DFT results

| Crystal | Symmetry | System | Theory | Remark | Result |
|---|---|---|---|---|---|
| Hg₂SnSiP₄ | I4̄ | Zn interstitial (Znᵢ) | r2SCAN | with one Sn atom pushed out of its site | voltage for inserting one zinc atom -0.90 V; excess volume of the cell with one added Zn atom over the pristine cell 23.4 Å³ |
| intermetallic Ni₁₃Pd₂ | P1̄ | Zn interstitial (Znᵢ) | r2SCAN | with one Ni atom pushed out of its site | voltage for inserting one zinc atom -0.21 V; excess volume of the cell with one added Zn atom over the pristine cell 13.9 Å³ |
| alpha-NiS | P63/mmc | interstitial Zn | r2SCAN | - | voltage for inserting one zinc atom -0.71 V; excess volume of the cell with one added Zn atom over the pristine cell 17.9 Å³; change in total magnetic moment of the cell on adding one Zn atom 2 μ_B |
| intermetallic MnNi₇ | Fm3̄m | Zn interstitial (Znᵢ) | r2SCAN | with one Ni atom pushed out of its site | voltage for inserting one zinc atom -1.95 V; excess volume of the cell with one added Zn atom over the pristine cell 22.4 Å³ |
| nickel boride (Ni₇B₃) | P6₃mc | Zn interstitial (Znᵢ) | r2SCAN | with one B atom pushed out of its site | voltage for inserting one zinc atom -1.10 V; excess volume of the cell with one added Zn atom over the pristine cell 16.2 Å³ |
| NiCu15 | P-6m2 | interstitial Zn | r2SCAN | with one Cu atom pushed out of its site | voltage for inserting one zinc atom -1.48 V; excess volume of the cell with one added Zn atom over the pristine cell 23.7 Å³ |
| strontium lanthanum nickel boride (SrLaNi₈B₂) | P6/mmm | Zn interstitial (Znᵢ) | r2SCAN | with one Ni atom pushed out of its site | voltage for inserting one zinc atom -0.41 V; excess volume of the cell with one added Zn atom over the pristine cell 18.5 Å³ |
| vanadium molybdenum carbide (VMoC) | P3m1 | Zn interstitial (Znᵢ) | r2SCAN | with one C atom pushed out of its site | voltage for inserting one zinc atom -2.11 V; excess volume of the cell with one added Zn atom over the pristine cell 12.5 Å³ |
| intermetallic Fe₂Pt | I4₁/amd | Zn interstitial (Znᵢ) | r2SCAN | - | voltage for inserting one zinc atom -1.12 V; excess volume of the cell with one added Zn atom over the pristine cell 13.0 Å³; change in total magnetic moment of the cell on adding one Zn atom -1.15 μ_B |